crystal, space group, case, theory, remark, result
4H-SiC, -, "Ru incorporated on the C sublattice, neutral defect on a quasi-cubic C site of the 4H lattice", HSE06, "from a small supercell, whose images affect the defect strongly; rough, as it relaxed to another structure than r2SCAN's; that move may be an artifact of one k-point", d_Ru–Si (3 nearest Si) 2.19 Å; longitudinal force constant ΦL(Ru–Si) for the 3 Si atoms nearest to Ru 15.6 eV/Å²; Ru–Si distance (4th nearest Si atom) 2.21 Å; bond-stretching force constant k between Ru and its 4th closest Si atom 13.9 eV/Å²
cubic C, "Fd-3m, cubic", "C-As pair (C_i–As_C), charge +2, C1 but nearly Cs symmetry, local vibrational mode: the highest of 3 found about its light atoms, mainly a stretch of C-C", PBEsol at r2SCAN's lattice, -, harmonic wavenumber 1828 1/cm
gaseous BH(tBu)2, -, name: bis(tert-butyl)borane, binary-encounter-Bethe (BEB) theory on G0W0 levels//ωB97X-D3(BJ), not checked against measurements, Maxwellian-averaged ionization rate coefficient at an electron temperature of 2 eV 4.5e-16 m³/s; Maxwellian-averaged ionization rate coefficient at an electron temperature of 3 eV 4.3e-15 m³/s; Maxwellian-averaged ionization rate coefficient at an electron temperature of 5 eV 3.2e-14 m³/s; Maxwellian-averaged ionization rate coefficient at an electron temperature of 10 eV 1.8e-13 m³/s
α-Ga2O3, "R-3c, rhombohedral", "Cu interstitial, q = +1, without phonon-carrier scattering, orientational average", HSE06 (partly with r2SCAN force constants) + T-matrix and Boltzmann transport, "the same calculation in r2SCAN missed its lab check on dopants that give free carriers; the defect's scattering is probably a little low; rough, as an atom is too loosely held to be harmonic", "kL (300 K, defect conc. 1e17 cm⁻³) 14.7 W/(m K); lattice thermal conductivity (LTC) with 1 × 10^18 defects/cm^3 at T = 300 K 14.6 W/(m K); phonon thermal conductivity at 300 K and a defect density of 1 × 10¹⁹ cm⁻³ 14.3 W/(m K); lattice thermal conductivity κL (300 K, 1e20 defects/cm³) 12.1 W/(m K); lattice part of the thermal conductivity at 300 K with 1 × 10²¹ defects per cm³ 7.03 W/(m K)"
bare α-Al2O3(0001), -, "reaction Ti(OiPr)4 → Ti(OiPr)3* + OiPr* (dissociative adsorption), 1.37 nm² supercell", r2SCAN+rVV10, -, "change in zero-point energy upon adsorption, before any reaction 0.03 eV; zero-point-energy change from the separated reactants to the product 0.02 eV"
Al2O3 layer on the (0001) surface of GaN, -, O atom (bonded to 2 Al at 1.94 to 1.96 Å and 2 Ga at 2.01 to 2.07 Å; 4.4 Å from the defect's centre; 0.8 Å into the amorphous Al2O3 from the interface at the Ga face (0001) of GaN) at an N vacancy with added 2 F (charge +1; 1.1 Å into the GaN from the interface at the Ga face (0001) of GaN) in a stack, r2SCAN ΔSCF on HSE06 geometries, atoms' shifts narrowly missed their lab check; one small model of the interface; the glass has partly ordered; includes a wider rearrangement of the stack, O 1s CLS vs. the same atom with the defect absent 0.48 eV
amorphous SiO2 surface at a coverage of 4.1 Si-CH3 groups per nm², -, "F atom (in C4F5; bonded to C; F-C 1.36 Å; one of 4 alike) of reacted hexafluorobutadiene (split into C5H3F5 (with CH3 from the slab, with no bond to the surface) and F (on Si)), adsorbate coverage of 0.69 per nm²", r2SCAN ΔSCF on r2SCAN+rVV10 geometries, "not checked against measurements; one small patch, and a learned potential made the glass; other products may be lower", "ΔBE F 1s vs. gaseous C4F6 reference (F bonded to C, r(F–C) 1.31 Å) -2.58 eV; initial-state part of the F 1s shift (relative to F bonded to C in gaseous C4F6, F-C 1.31 Å) -1.63 eV; final-state (screening) part of the F 1s shift (relative to F bonded to C in gaseous C4F6, F-C 1.31 Å) -0.95 eV"
wurtzite GaN, -, "B incorporated on the Ga sublattice, charge +1, C3v symmetry, local vibrational mode: the highest of 6, 2-fold degenerate", r²SCAN, -, harmonic wavenumber 912 1/cm; ω_harm (reduced displacement set for functional comparison) 919 1/cm; harmonic vibrational frequency with the defect's ¹¹B replaced by ¹⁰B 942 1/cm